Calculated properties

According to DFT (r2SCAN), Si(110) contacted by VSi2 has a specific interfacial energy of 1.62 J/m².
At the r²SCAN+rVV10 level, P4/nmm BaHBr(001) on I41/amd ZrSiO4(110) shows a work of separation W_sep of 0.468 J/m², a shortest interfacial contact distance of 2.83 angstrom and an interface dipole of -0.417 eV.
According to r²SCAN+rVV10, the Tl2PtCl6(111)/InGaO3(0001) interface has a work of separation W_sep of 0.307 J/m², a shortest interfacial contact distance of 2.87 angstrom and an interface dipole of 0.0305 eV.
At the r²SCAN+rVV10 with HSE06 band edges level, a KrF2(101)/CaZn2P2(10-11) stack shows a valence band offset of KrF2 with respect to CaZn2P2 of -1.37 eV and a conduction band offset of KrF2 with respect to CaZn2P2 of 1.78 eV.
According to r²SCAN+rVV10, the Pd(110)/ZnSnP2(110) interface has a shortest interfacial contact distance of 2.20 angstrom and an interface dipole of -0.289 eV.
According to r²SCAN+rVV10, Fm-3m ZrN(100) on Pna21 CdP2(010) has a shortest interfacial contact distance of 2.67 angstrom and an interface dipole of -1.16 eV.
According to r²SCAN+rVV10, the NbRu(101)/BiAlO3(11-20) interface has a shortest interfacial contact distance of 2.03 angstrom and an interface dipole of -0.292 eV.
According to r²SCAN+rVV10, the BAs(100)/Ag3PS4(100) interface has a work of separation W_sep of 1.14 J/m² and a shortest interfacial contact distance of 2.33 angstrom.